Calculated properties

ZrTa3C4 (P4/mmm) by GGA-PBEsol -> ωln 24.0 meV, London penetration depth λL in the clean limit 38 nm, ξ0 (clean limit) 88 nm, superconducting gap variation over the Fermi surface 35 %, electron–phonon coupling constant times mean square phonon energy 1244 meV²
mercury(II) tellurite (HgTeO3) (P2_1) by r²SCAN+rVV10 -> calculated band gap 2.25 eV
Ca2Nb3O6I (P-3c1) by r²SCAN -> theoretical density 4.53 g/cm3, atomization energy per atom 6.18 eV atom⁻¹
CaPt2Al2 (I4/mmm) by r²SCAN -> mean atomic volume 18.7 Å³/atom